MgCuAs (P4/nmm) by the RPA on a second structure type (on r2SCAN's orbitals) → RPA relative energy of the half-Heusler phase 46 meV/atom
LiMgAs (P4/nmm) by the RPA on a second structure type (on r2SCAN's orbitals) → RPA relative energy of the half-Heusler phase -140 meV/atom